Simulation summary

Q: What does PBEsol on HSE06 geometries give for Ni_{Al} in wurtzite AlN [P6_3mc, #186] (charge +1, spin 1, about C3v symmetry, nucleus: Al with 4 N at 1.87 to 1.94 Å, 3.13 Å from the atom with the most spin, mean of 3 alike) (remark: may be spin-contaminated; the isotropic part lacks core polarization)?
A: The ²⁷Al isotropic hyperfine coupling constant is 3.27 MHz and the b(²⁷Al) = (A_∥ − A_iso)/2 is 0.65 MHz.